First-principles data

Compound & Space group & Method & Remark & Formation energy from the elements [eV per atom] \\
\hline
trigonal Sn4InAg2Au & P-3m1, trigonal & SOGGA & doubtful: it includes the strain energy of another functional's geometry & -0.04 \\
tetragonal Pb2ZnBeAs4 & I-42m, tetragonal & HSE06 hybrid DFT & doubtful: it includes the strain energy of another functional's geometry & -0.10 \\
orthorhombic PtPd3V4 & Fmm2, orthorhombic & DFT (PBEsol) & - & -0.30 \\
tetragonal Fe2TiSr3O9 & P4/mmm, tetragonal & rSCAN & doubtful: it includes the strain energy of another functional's geometry & -2.70 \\
orthorhombic Pt3NiSe4 & Fmmm, orthorhombic & r2SCAN meta-GGA & - & -0.33 \\
tetragonal Tl2Co2Ir2ZrHf & P-4m2, tetragonal & r2SCAN meta-GGA & - & -0.24 \\
CsRb2IrO4 & I-4m2 & SevenNet-0 (machine-learned potential) & - & -1.20 \\
tetragonal Mn3Mo5 & P4/mmm, tetragonal & PET-OMat-S (machine-learned potential) & - & 0.14 \\